Mn substituting for Cu at the coincidence interface of Al-terminated θ-CuAl2(001) with TiN(001) (one solute per 0.72 nm² of interface, lattice-matched at 1:4 surface cells with a 0° twist, mismatch strain of 0.3% and 0.3% taken up by TiN) was studied in RPBE (remark: not checked against measurements; an idealized interface, with no sites tried inside the TiN), where its E_seg at the most stable segregation site, relative to a substitutional site in bulk CuAl2 (negative if bound) equals -0.44 eV.
a vertical stack of monolayer PtS2 (top) and polar monolayer CuGaP2Se6 (bottom) (√3×√3 supercell stacked on 1×1 with a 30° rotation, lattice mismatch taken up by the polar layer, whose dipole points towards the PtS2 on its side with Cu) was studied in HSE06 on r²SCAN+rVV10 geometries (remark: not checked against measurements; the polarity is only the starting one, as the polar layer doesn't keep both), where its calculated VBM–CBM gap equals 1.40 eV.
Within HSE06, the Ti_Hf-Zr_Hf complex in m-HfO2 (charge -2, spin 1, about C1 symmetry, nucleus: Zr with 7 O at 1.96 to 2.31 Å, part of the defect, 3.91 Å from the atom with the most spin) (remark: not checked against measurements) is found to have a quadrupole interaction constant eQV_zz/h for zirconium-91 of -33.7 MHz and an EFG asymmetry (Vxx − Vyy)/Vzz of 0.60.
Within r2SCAN, interstitial C paired with W substituting for Mo in Mo (Im-3m) (cell with 108 lattice sites, defect–defect distance 3.54 Å, 2 bridging host atoms, C 6-fold coordinated to Mo) is found to have a d_min(C-Mo) of 1.95 Å.
the aqueous cleavage of the Si-O bond of Si(OSiH3)3-OH (a cluster model of SiO2) by NH3 (3 further explicit waters, etchant at 1 mol/L, associative path) was studied in ωB97M-V/SMD//B3LYP-D4 (remark: this method missed its lab check; a structure keeps a stray imaginary mode), where its electronic energy of the third intermediate (an adduct) with respect to the isolated reactants equals 22.3 kJ/mol.
vacancy-compensated La-doped Zn0.67Mg0.33O in the layered hexagonal phase, kept flat, with 4.17% La and 2.08% vacancies per cation site (fully relaxed Zn29Mg16La2O48 supercell, one special quasi-random structure) was studied in PBEsol (remark: not checked against measurements), where its cell parameter a equals 3.475 Å and its lattice parameter c equals 4.412 Å.
Within ωB97X-D3(BJ), the gas-phase reaction of Sc(N(CH3)2)3 with Si2H6 to form Sc(N(CH3)2)2(SiH3) and SiH3N(CH3)2 is found to have a Sc-Si bond length in the first product (bond formed by the reaction) of 2.76 Å, a Mayer bond order (MBO) of the newly formed Sc–Si bond in the first product of 0.84, a Hirshfeld atomic charge of scandium in product 1 of 0.63 e, a newly formed Si–N bond distance in product 2 of 1.72 Å, a MBO of the newly formed Si–N bond in product 2 of 1.11 and a Hirshfeld charge of the silicon atom in the second product of 0.34 e.
Within r2SCAN, La at the coincidence interface of Mo(110) with Al-terminated α-Al2O3(0001) (substituting on the most open Mo site, one solute atom per 0.77 nm², matched at 11:4 surface cells, rotated by 7.1°, Al2O3 strained by 2.4% and -3.9%) (remark: not checked against measurements; an idealized interface, with no sites tried inside the Al2O3; the cell's two interfaces act on each other across the thin layer; a lower, rearranged form isn't counted; the solute relaxes over 1 Å off that site) is found to have an impurity segregation energy with respect to the substitutional position in bulk Mo (negative = attractive) of -2.95 eV.
CdS (P6_3mc) (wurtzite, uniaxial tension along [0001], all other stress components relaxed) was studied in r2SCAN (remark: this method missed its lab check), where its tensile σ_ideal (first true-stress peak) equals 10.7 GPa and its ideal strength normalized by Young's modulus equals 0.167.
The reaction Si-C + HCl → Si-Cl + H-C of one molecule with one Si-C bond in a-SiOCN (11 at.% H, Si40O40N18C10H14 supercell) (at a representative 2.02 Å Si–C bond, with the attacked Si coordinated by 2 O and 2 C, and the leaving C by 4 Si at 100°, 110° and 122° to that bond) was studied in r²SCAN on r²SCAN+rVV10 geometries (remark: the same calculation in r2SCAN+rVV10 missed its lab check on reaction energies; the glass is a bond-switching model; other bonds change too), where its reaction energy ΔE referenced to the isolated molecule and the bare glass, negative if favorable equals -0.68 eV.
Within HSE06, Rh_Ga in wurtzite GaN (P6_3mc) (charge -1, spin 3/2, about C3v symmetry, nucleus: N with 3 Ga at 1.90 Å and 1 Rh at 2.13 Å, 2.13 Å from the atom with the most spin, mean of 4 alike) is found to have a principal component of A(¹⁴N) with the smallest absolute value of 6.21 MHz, a nitrogen-14 hyperfine interaction tensor eigenvalue with the middle absolute value of 6.42 MHz, a largest-magnitude principal component of the nitrogen-14 hyperfine interaction of 11.5 MHz and a core-polarization contribution to the ¹⁴N isotropic hyperfine coupling constant of -2.34 MHz.
Bi_Zr in baddeleyite (ZrO2) (spin state with total moment 1 μB for defect charge 0 and 0 μB for defect charge -1) was studied in HISS + one-dimensional multiphonon theory with HSE06 coupling (remark: one charge is never the lowest (negative U); the host also self-traps holes; other routes probably dominate; such values missed their lab check badly, and real capture can be far faster), where its direct multiphonon hole capture cross-section at room temperature, charge state -1 equals 1e-20 cm².